{"compound": "2H-WS2 (P63/mmc) with a substitutional P_S density of 3.7×10²⁰ cm⁻³ (1% of the S sublattice)", "system": "periodically doped bulk layered solid, neutral dopants, cell held at the pristine r2SCAN+rVV10 size and shape, no spin-orbit interaction", "method": "r²SCAN on r²SCAN+rVV10 geometries", "remark": "the same calculation in HSE06 missed its lab check", "hole optical mass from rigid-band filling of the pure host to the same carrier concentration [m₀]": 0.712, "unscreened intraband plasma energy ħω_p of the dopant-free host with the Fermi level rigidly shifted to the same hole density [eV]": 0.844}
{"compound": "gaseous WOF4", "system": "name: tetrafluorooxotungsten", "method": "binary-encounter-Bethe (BEB) theory on Hartree-Fock orbitals with an ωB97M-V threshold", "remark": "not checked against measurements; Hartree-Fock's electronic state may differ from DFT's", "maximum total electron-impact ionization cross section [Å²]": 8.11, "electron ionization (EI) cross-section peak energy [eV]": 122}
{"compound": "in-plane Se divacancy in free-standing monolayer GaSe", "method": "rev-vdW-DF2", "ground-state charge for electron chemical potential at midgap [e]": 0.00}
{"compound": "N on O's site in amorphous In2O3", "system": "charge +1, as N bonded to an O, with O bonded to In at 2.18 Å, In at 2.57 Å, and N bonded to In at 2.10 Å, In at 2.19 Å, In at 2.24 Å", "method": "r2SCAN", "remark": "a learned potential made the glass", "d(O–N) [Å]": 1.478, "largest harmonic vibrational wavenumber with only the defect atoms free to move [cm^-1]": 820, "q_Bader of that O [e]": -0.85, "q_Bader of that N [e]": -0.85}
{"compound": "gaseous SiF3(NHMe)", "system": "name: trifluoro(methylamino)silane", "method": "CCSD(T)//ωB97X-D3(BJ)", "remark": "not checked against measurements; the ion is at best metastable", "vertical electron detachment energy of the anion [eV]": 1.70}
{"compound": "Zn–Lu pair (neutral atoms, isolated)", "system": "lowest-lying state found, unrestricted orbitals", "method": "scalar-relativistic ωB97M-V", "remark": "unlike r2SCAN's", "net unpaired electron count at an internuclear distance of 0.4 Å": 1, "net unpaired electron count at an internuclear distance of 2 Å": 1}
{"compound": "amorphous SiO2 with 4.1 OH per nm²", "system": "N atom (in C6H20AlN3; bonded to 2 C and Al) of reacted Al(NMe2)3 (turned into C6H20AlN3 (with H2 from the slab, on O)), coverage 0.69 per nm²", "method": "r²SCAN ΔSCF on r²SCAN+rVV10 geometries", "remark": "not checked against measurements; one small patch, and a learned potential made the glass; the surface is metastable, as it has a lower form; other products may be lower", "N 1s BE shift referenced to N with 2 C and one Al as bonded neighbours in Al(NMe2)3 vapour [eV]": 0.20, "initial-state part of the N 1s shift (relative to N bonded to 2 C and Al in gaseous Al(NMe2)3) [eV]": 0.61, "final-state (screening) part of the N 1s shift (relative to N bonded to 2 C and Al in gaseous Al(NMe2)3) [eV]": -0.41}
{"compound": "Si46N32C26H28 model of a-SiCN:H at 21 at% H", "system": "reaction Si-H + HF → Si-F + H2 of one molecule with one Si-H bond, avg. over 3 typical bond sites", "method": "r²SCAN on r²SCAN+rVV10 geometries", "remark": "the same calculation in r2SCAN+rVV10 missed its lab check on reaction energies; the glass is a bond-switching model; this glass's gap and easiest reactions may be those of defects", "E_products − E_reactants (free molecule and empty glass as reactants, byproduct removed to the gas phase) [eV]": -1.48}
{"compound": "diamond-cubic Ge", "space_group": "Fd-3m", "system": "P on Ge's site next to a vacancy of Ge, at the measured lattice, charge -3, atom: P with 3 Ge at 2.38 to 2.39 Å, part of the defect", "method": "r²SCAN ΔSCF", "remark": "such values missed their lab check, which had only other elements; one k-point can split like atoms by about 0.3 eV", "ΔE_B(P 2p) relative to P_Ge (q = +1) [eV]": -1.58, "P 2p BE shift due to initial-state effects, relative to the P-on-Ge defect at q = +1 [eV]": -1.68, "final-state contribution to the P 2p core-level shift relative to P on the Ge site in charge state +1 [eV]": 0.10}
{"compound": "Hf0.5Zr0.5O2:Ce (Pca2₁, Ce on 6.25% of cation sites)", "system": "(111) epitaxial film, 0% biaxial strain, alloy modeled by one Hf15Zr15Ce2O64 SQS", "method": "r²SCAN+rVV10", "mean Z* of Ce [e]": 5.50, "mean Z* of Hf [e]": 5.28, "mean Z* of Zr [e]": 5.36, "mean Z* of O [e]": -2.67}
{"compound": "gaseous WO(OH)", "system": "name: hydroxooxotungsten", "method": "ωB97M-V//ωB97X-D3(BJ)", "remark": "not checked against measurements; a ground state's spin is unsure", "AEA [eV]": 1.54, "vertical electron detachment energy of the anion [eV]": 1.65}
{"compound": "a Si dangling bond (backed by two Si and one O) with added H near the interface of HfO2/SiO2 on Si(001) (model 2)", "system": "0.6 Å into the Si from interface 4, the lower (001) face of Si against SiO2", "method": "r2SCAN", "remark": "one site in one model; a lower structure may be missing; the same calculation in HSE06 missed its lab check", "H binding energy for a Fermi level at the top of the Si valence band, measured from interstitial H lying 6.5 Å into the Si (positive means bound) [eV]": 2.38, "energy released on capture of an interstitial H atom from 6.5 Å inside the Si with the Fermi level midway between the VBM and CBM of Si [eV]": 2.75, "binding energy E_B in the n-type limit (E_F at the Si CBM, reference: H interstitial 6.5 Å into the Si, positive means bound) [eV]": 2.69}